Computed values

Within PET-MAD-S 1.6 (machine-learned potential), B1 InN is found to have a longitudinal speed of sound in a polycrystal of 6.199 km/s, a transverse speed of sound in a polycrystal of 3.523 km/s and an elastic Debye temperature of 501.2 K. When InN (wurtzite, P63mc) is measured, the Debye temperature is 660 K (calorimetric, calorimetry). trigonal PdNi$_{2}$ in P$\bar{3}$m1 was studied in GGA-PBEsol, where its longitudinal speed of sound in a polycrystal equals 5.620 km/s, its transverse speed of sound in a polycrystal equals 2.901 km/s and its elastic Debye temperature equals 422.1 K. monoclinic InGa$_{2}$Al$_{3}$P$_{2}$N$_{4}$ in Cm was studied in PET-MAD-S 1.6 (machine-learned potential), where its longitudinal speed of sound in a polycrystal equals 7.226 km/s, its transverse speed of sound in a polycrystal equals 4.029 km/s and its elastic Debye temperature equals 549.5 K. LuN in Fm-3m was studied in PET-MAD-S 1.6 (machine-learned potential), where its longitudinal speed of sound in a polycrystal equals 5.542 km/s, its transverse speed of sound in a polycrystal equals 3.553 km/s and its elastic Debye temperature equals 493.1 K. Within GGA-PBEsol, orthorhombic LaTh$_{3}$Zn$_{2}$ in Fmm2 is found to have a longitudinal speed of sound in a polycrystal of 3.178 km/s, a transverse speed of sound in a polycrystal of 1.643 km/s and an elastic Debye temperature of 185.1 K. cubic Mn$_{3}$MgC in Pm$\bar{3}$m was studied in PET-OMat-S (machine-learned potential), where its longitudinal speed of sound in a polycrystal equals 6.101 km/s, its transverse speed of sound in a polycrystal equals 3.460 km/s and its elastic Debye temperature equals 503.4 K. monoclinic Ga$_{3}$AlInAsSb$_{4}$ in Cm was studied in PET-OMat-S (machine-learned potential), where its longitudinal speed of sound in a polycrystal equals 3.967 km/s, its transverse speed of sound in a polycrystal equals 2.274 km/s and its elastic Debye temperature equals 242.6 K. monoclinic In$_{2}$Ga$_{4}$As$_{3}$P$_{3}$ in Cm was studied in SevenNet-l3i5 (machine-learned potential), where its longitudinal speed of sound in a polycrystal equals 4.687 km/s, its transverse speed of sound in a polycrystal equals 2.659 km/s and its elastic Debye temperature equals 305.1 K. Within GGA-PBE, cubic Sn$_{3}$Ge$_{5}$ in P$\bar{4}$3m is found to have a longitudinal speed of sound in a polycrystal of 4.111 km/s, a transverse speed of sound in a polycrystal of 2.415 km/s and an elastic Debye temperature of 261.1 K. zinc blende CdTe was studied in GGA-PBE, where its longitudinal speed of sound in a polycrystal equals 3.125 km/s, its transverse speed of sound in a polycrystal equals 1.575 km/s and its elastic Debye temperature equals 159.5 K. As measured, it has a longitudinal speed of sound of 3.4 km/s (zincblende, 300 K), a transverse speed of sound of 1.7 km/s (zincblende, 300 K) and a Debye temperature of 158 K (sphalerite, best fit to thermal property data). Within MACE-MPA-0 (machine-learned potential), cubic Cu in Fm$\bar{3}$m is found to have a longitudinal speed of sound in a polycrystal of 4.681 km/s, a transverse speed of sound in a polycrystal of 2.286 km/s and an elastic Debye temperature of 333.5 K. In experiments on it, the longitudinal speed of sound is 4759 m/s (293 K), the transverse speed of sound is 2.27 km/s (approximate) and the Debye temperature is 310 K (fcc, 298 K). orthorhombic Al$_{2}$Ga$_{2}$As$_{3}$Sb in Pmm2 was studied in PET-MAD-S 1.6 (machine-learned potential), where its longitudinal speed of sound in a polycrystal equals 4.925 km/s, its transverse speed of sound in a polycrystal equals 2.827 km/s and its elastic Debye temperature equals 322.5 K.